Computed values

## MgSn3 (P63/mmc)
DFT-PBEsol results
calculated density: 6.341 g/cm3
average nearest-neighbour interatomic distance: 3.238 Å
unit-cell parameter a: 6.515 Å
lattice parameter c: 5.420 Å
⟨d_NN⟩ (Mg site, 12-fold coordination): 3.274 Å